* orthorhombic Sn2SiGeO8 (space group Immm), ε_biax = -2.25% in the (001) plane, all other strains zero: PBE electron band mass 0.27 m0
* trigonal Ti2Ni2Cu2Al9 (space group P3m1), under +3.38% shear between [0001] and [11-20]: PET-OMat-S (machine-learned potential) ΔE vs. the undeformed cell 3.166 meV per atom, shear stress component 1.953 GPa
* trigonal Na2CoGaO4 (space group P-3m1): SevenNet-0 (machine-learned potential) (remark: without LO-TO splitting) highest-frequency Γ mode without LO–TO splitting 517 1/cm
* CsCl-type LaZn: PBE lattice parameter along the a axis 3.763 Å, theoretical density 6.364 g/cm³, average nearest-neighbor distance 3.259 Å; vs observed: a = 3.76 Å (B2)
* monoclinic ZrTi3O8 (space group P2/m), (010) plane strained biaxially by -1%: r2SCAN lattice parameter along the a axis 4.607 Å, unit-cell edge length b 3.063 Å, lattice parameter c 9.235 Å, theoretical density 4.624 g/cm³, average nearest-neighbor distance 1.956 Å, minimum first-shell distance around O 1.939 Å
* orthorhombic BaFeSTe (space group Pmm2): PBEsol magnetization M 0.70 μB/atom
* t-ZrO2: LDA (VWN) calculated electronic band gap 3.94 eV; vs observed: band gap 5.8 eV (tetragonal)
* orthorhombic ZrCo7Si8 (space group Pmmm): PBEsol formation energy -0.47 eV per atom
* AlB4N3As2 (space group Cm), at 1 GPa: rev-vdW-DF2 directional harmonic mean hole mass ⟨1/m_h*⟩⁻¹ 0.415 m0
* trigonal TiGe3C4 (space group P3m1): LDA theoretical density 5.458 g/cm³, average nearest-neighbor distance 1.967 Å, lattice parameter along the a axis 3.232 Å, lattice parameter c 10.56 Å, average distance from the Ge site to its 4 nearest neighbors 1.972 Å
* monoclinic MgCd2ZnS4 (space group Pm), (001) plane strained biaxially by +2.4%: PBEsol electron band mass 0.16 m0
* trigonal Fe3Co10Pd (space group P3m1): PBEsol magnetization M 1.65 μB/atom
* SrZn2Sb2 (space group P-3m1), +1.5% uniaxial strain along [11-20]: PBEsol ΔE vs. the undeformed cell 1.210 meV per atom, uniaxial stress σ (positive in tension) 1.086 GPa
* hexagonal GeC (space group P63/mmc): GFN1-xTB (tight binding) (remark: doubtful: it relaxed to a cell whose proportions differ from the given one's by over 8%) calculated minimum direct band gap 1.655 eV
* rhombohedral BiSbSe3 (space group R3m), at p = 4 GPa: MACE-MPA-0 (machine-learned potential) atomic volume 25.2 A^3/atom
* monoclinic Si2GeC (space group Cm), at p = 4 GPa: PBEsol longest center-to-vertex distance in the Ge coordination polyhedron 2.374 Å, ΔV/V_0 -3.255 %